Computed values

Crystal & Space group & Case & Theory & Calculated VBM–CBM gap [eV] & measured \\
\hline
NbW2S3Te3 & Cm & - & optB88-vdW & 0.00 & - \\
Cd$_{2}$AgCu$_{3}$Si$_{2}$Se$_{4}$Te$_{4}$ & C2 & constrained to the Cu$_{3}$AgCd$_{2}$Si$_{2}$S$_{4}$Te$_{4}$ lattice & HSE12s & 1.30 & - \\
CrMnB$_{8}$ & P2/m & - & HSE06 & 0.00 & - \\
Sn$_{2}$Ni$_{3}$CoY$_{4}$ & Cm & - & PBEsol & 0.00 & - \\
TaWSi4 & P4/nmm & - & HSE06 & 0.00 & - \\
Pt$_{9}$Zr$_{2}$Mg & P4/mmm & constrained to the MgTi$_{2}$Pt$_{9}$ lattice & HSE06 & 0.00 & - \\
PbO$_{2}$ & Pnma & - & r2SCAN & 0.00 & PbO2 (β, P42/mnm): optical gap 1.7 eV \\
GaY$_{6}$ScN$_{8}$ & P3m1 & - & SOGGA11-X & 3.79 & - \\
MnPbBa$_{2}$O$_{6}$ & P$\bar{3}$m1 & all spins aligned parallel & HSE06 & 2.90 & - \\
Al$_{2}$Co$_{3}$W & P4/mmm & - & HSE06 & 0.00 & - \\
In$_{5}$BN$_{5}$Sb & Cm & - & TM & 0.00 & - \\
Hg5ZnS4TeSe & Pm & - & mBJ & 0.27 & - \\
Sc3Ag3Te2Se4 & C2/m & +3.38% shear strain between [001] and [010] & MVS & 0.90 & - \\
Co$_{5}$MoNb$_{6}$ & Immm & - & r2SCAN & 0.00 & - \\
HfNa$_{2}$Cs$_{2}$Se$_{4}$ & C222 & - & r2SCAN & 3.11 & - \\
CuMn$_{5}$Ge$_{2}$ & Amm2 & ε_[010] = -3%, uniaxial & HSE06 & 0.00 & - \\